Simulation summary

formula & symmetry & case & method & remark & result & experiment \\
\hline
ordered GaAs0.5Sb0.5 & #25 & -1% biaxial strain in the (001) plane & CHGNet 0.3.0 (machine-learned potential) & - & volume 26.5 Å³/atom & - \\
NiMn & #123 & on the lattice of NiPt & PBEsol & - & mean distance to the nearest neighbour 2.603 Å; mean distance from the Mn site to its 12 nearest neighbours 2.629 Å & - \\
HgCdSe2 & P3m1 & on the lattice of HgZnSe2 & PBE0 & - & calculated band gap 1.53 eV & - \\
ScY2AlO6 & #187 & - & PBEsol & - & volume 12.5 Å³/atom & - \\
BaPbTi2O6 & Pmm2 & +1.5% biaxial strain in the (100) plane & r2SCAN & doubtful: it relaxed to a cell whose proportions differ from the given one's by over 8% & mean electron effective mass 0.78 m_e & - \\
Mg6SSe5 & #156 & - & HSE06+D3(BJ) & - & calculated smallest direct gap 3.624 eV & - \\
rock-salt zinc monoxide & #225 & - & PBE & - & hole mass (harmonic mean over directions) 0.788 m_e & ZnO (wurtzite, P63mc): hole mass 0.59 m_e \\
low quartz (silicon(IV) oxide) & - & +2% biaxial strain in the (0001) plane & BKS (force field) & - & energy relative to the unstrained cell 2.884 meV/atom; mean in-plane stress, positive in tension 1.762 GPa & - \\
indium monoantimonide (InSb) & - & - & LDA & - & Vickers hardness (empirical estimate) 3.285 GPa; longitudinal speed of sound in a polycrystal 3.594 km/s; transverse speed of sound in a polycrystal 1.932 km/s; elastic Debye temperature 198.8 K & Knoop hardness 2.2 GPa, longitudinal speed of sound 3.66 km/s (298 K), transverse speed of sound 1.91 km/s (293 K), Debye temperature 208 K (from elastic constants) \\
ordered Cd0.5Zn0.5Te & #115 & +2.4% biaxial strain in the (110) plane & PBE0@PBE & - & calculated smallest direct gap 2.199 eV & - \\
V10Fe2CdSn3 & #47 & - & PBE & - & lattice constant a 4.941 Å; lattice constant b 4.948 Å; lattice constant c 9.778 Å & - \\
HfTi3N4 & R-3m & - & PET-OMAD-S (machine-learned potential) & - & volume 9.8 Å³/atom & - \\
Sc6InN7 & #166 & - & PBEsol & - & volume 11.4 Å³/atom & - \\
NdLaSe6 & - & freestanding sheet & LDA & - & largest spin moment on one atom 3.343 μB & - \\
zirconium orthogermanate (ZrGeO4) & #115 & at 12 GPa & GLLB-SC & - & mean electron effective mass 0.34 m_e & - \\
MnAu2 & #139 & +1.6% biaxial strain in the (001) plane & PBEsol & - & net magnetic moment 1.33 μB/atom & unstrained MnAu2 (I4/mmm): saturation moment per atom 1.16 μB (in a saturating field, field-induced ferromagnetic state, above 20 kOe) \\
zinc-blende boron monophosphide & #216 & - & PBE+D3(BJ) & - & calculated band gap 1.32 eV & band gap 2.0 eV (zinc blende) \\
K2CaC2O6 & R-3m & +4.5% uniaxial strain along [1-100], other dimensions held & PBEsol & - & energy relative to the unstrained cell 8.734 meV/atom; uniaxial stress, positive in tension 4.645 GPa & - \\
TiTaSi2 & #187 & - & PBEsol & - & elastic constant C13 126.0 GPa; elastic constant C33 352.1 GPa; elastic constant C44 124.1 GPa; Poisson's ratio (Hill average) 0.329; longitudinal speed of sound in a polycrystal 5.736 km/s; transverse speed of sound in a polycrystal 2.899 km/s & - \\
La2YAl3O9 & #164 & - & revPBE & - & calculated band gap 3.30 eV & - \\
FeZnO2 & P4mm & - & r2SCAN+rVV10 & doubtful: it relaxed to a cell whose proportions differ from the given one's by over 8% & net magnetic moment 0.99 μB/atom & - \\
ordered BeI1.25Br0.75 & #1 & at 1 GPa & r2SCAN+D3(BJ) & - & calculated band gap 4.58 eV & - \\
ordered CsPbBr1.5Cl1.5 & #166 & -1% biaxial strain in the (0001) plane & PBEsol & - & strain normal to the (0001) plane 1.412 % & - \\
Fe2Co3Ag3 & #99 & +1.5% uniaxial strain along [001] & PET-OMat-S (machine-learned potential) & - & volume 13.9 Å³/atom & - \\